Computed values

Calculations on a (001)-oriented surface of ordered Si0.5Ge0.5 (space group Pmma) (H-terminated 5.5 Å slab) with LDA yield an electron affinity of 3.55 eV. Calculations on a (111) slab of PdAu3 (~9 Å thick) with LDA (VWN) yield a calculated band gap of 0.00 eV. With PBE+D3, we obtain for a (0001)-oriented surface of hexagonal germanium oxide (7.6 Å thick layer) an ionization energy of 8.16 eV. Calculations on rhombohedral Bi (space group R-3m) with PBE yield a lattice constant a of 4.589 Å, a lattice constant c of 12.12 Å, a density of 9.422 g/cm³, a mean distance to the nearest neighbour of 3.112 Å and a shortest distance between two atoms of 3.112 Å. Measurements on Bi (R-3m) find a = 4.537, c = 11.838 Å (As type, hexagonal axes, X-ray diffraction) and a density of 9.8 g/cm³ (A7, 293 K). Calculations on InGaAlAs3 (space group P1) with HSE06@PBE yield a calculated widest gap near the Fermi level of 0.878 eV and a calculated gap between filled and empty levels of 0.878 eV. Calculations on Ta substituting for W in WMo2Si6 (space group C222) (1 in 4) with r²SCAN yield a lattice constant a of 4.610 Å, a lattice constant b of 7.972 Å, a lattice constant c of 6.571 Å, a mean distance from the doped site to its 10 nearest neighbours of 2.632 Å and a change in volume per atom of 0.633 %. Calculations on the (11-20) surface of WC-type NbN (space group P-6m2) (5.8 Å film) with rev-vdW-DF2 yield a density of states within about 0.2 eV of the Fermi level of 0.610 states/eV per atom. Calculations on a (11-20)-oriented surface of CuZnS2 (space group P3m1) (7.5 Å thick layer) with r²SCAN (remark: doubtful: it includes the strain energy of another functional's geometry) yield a surface energy of 0.51 J/m2. With PBEsol, we obtain for Li3GaAl2O6 (space group C2/m) a mean distance from Al to its 6 nearest neighbours of 1.925 Å. Calculations on a (10-10)-oriented surface of 6H-zinc(II) sulfide (7.5 Å thick layer) with LDA yield a calculated band gap of 0.94 eV. When bulk ZnS (6H, P63mc) is measured, the band gap is 3.84 eV. Calculations on RbCdHg3As3 (space group Pmm2) with PBE yield a volume of 27.5 Å³/atom. With PBE+rVV10L, we obtain for a (100)-oriented surface of PtNiAl2 (space group Pmn21) (8.3 Å thick layer) (remark: doubtful: it includes the strain energy of another functional's geometry) a surface energy of 1.88 J/m2. With PBEsol, we obtain for phosphorus at the selenium position (P_Se) in Sn2CdSeTe2 (space group P3m1) (1/4 substitution) a substitution energy of 1.15 eV. Calculations on a neutral missing indium atom (V_In) (site 2 of 2) in a sheet of ordered In0.5Ga0.5Te (relative to the pure elements, supercell of 36 atoms) with PBE yield a defect formation energy of 2.36 eV. With r²SCAN, we obtain for a neutral missing manganese atom (V_Mn) in spinel manganese chromite (cell size N_atoms = 28) (remark: doubtful: the moment doesn't fit the electron count, so bands are partly filled on this k-mesh) a net spin moment of the cell of 7.198 μB and a largest spin moment on one atom of 4.385 μB. With optB88-vdW, we obtain for a (110)-oriented surface of CoRhAl2 (space group P4/mmm) (10.4 Å thick layer) (remark: doubtful: it includes the strain energy of another functional's geometry) a surface energy of 2.13 J/m2. Calculations on Co2Cu2Al (space group I4/mmm) with EAM (force field) yield an elastic constant C44 of 85.29 GPa, a Poisson's ratio (Hill average) of 0.356, a longitudinal speed of sound in a polycrystal of 4.300 km/s, a transverse speed of sound in a polycrystal of 2.035 km/s and an elastic Debye temperature of 294.4 K. With HSE06@PBE, we obtain for a sheet of InGaSSe (space group P3m1) (1 layer) an electron affinity of 4.22 eV. Calculations on Fe3Co4Ni (space group Amm2) with PBEsol yield a density of 8.969 g/cm³, a mean distance to the nearest neighbour of 2.435 Å, a lattice constant a of 4.078 Å, a lattice constant b of 4.901 Å, a lattice constant c of 8.558 Å and a mean distance from Co to its 12 nearest neighbours of 2.471 Å. Calculations on a (111)-oriented surface of diamond cubic silicon (space group Fd-3m) (H-terminated 9.4 Å slab) with HSE06@PBE yield an electron affinity of 3.41 eV. With r2SCAN+D3(BJ), we obtain for selenium at the sulfur position (Se_S) (next to 3 Mo) in TiMoS4 (space group P-6m2) (1/16 substitution) a lattice constant a of 3.252 Å, a lattice constant c of 12.19 Å, a mean distance from the doped site to its 3 nearest neighbours of 2.536 Å and a change in volume per atom of 0.950 %. Calculations on a (11-20)-oriented surface of MnZnSe2 (space group P3m1) (6.1 Å thick layer) with LDA yield a net moment of 1.25 μB/atom. With PBEsol0, we obtain for HgZn2S2Se (space group P3m1) a calculated widest gap near the Fermi level of 1.107 eV and a calculated gap between filled and empty levels of 1.107 eV. Calculations on rock-salt strontium telluride with PBE yield a volume of 37.7 Å³/atom.